First-principles data

AgAuC<sub>2</sub>N<sub>2</sub>S<sub>2</sub> in Cc, monoclinic / HSEsol (remark: doubtful: it includes the strain energy of another functional's geometry) / ΔH<sub>mix</sub> relative to AgCNS (C2/c) and AuCNS (C2/c) 2.721 meV per atom